Simulation summary

[DFT (PBEsol)] FeCo2Ni2 intermetallic (R-3m): density of states N(E) averaged over approximately E_F ± 0.2 eV = 0.892 states/eV per atom, spin polarisation near the Fermi level = -56.03 %, isotropic shear modulus μ (Hill approximation) = 108.8 GPa, Young's modulus (Voigt–Reuss–Hill average) = 280.7 GPa, c11 = 395.4 GPa, c12 = 145.7 GPa
[DFT (PBEsol)] Ba3Pt7Ga2 (C2/m), (100) surface, 9.2 Å film: WF = 3.50 eV
[r2SCAN meta-GGA] tantalum niobium carbide Ta4Nb2C5 (C2/m): E_form = -0.76 eV per atom
[PET-MAD-S 1.6 (machine-learned potential)] AuAg3Rb2Cs2S2Se2 (P1): bulk elastic modulus = 15 GPa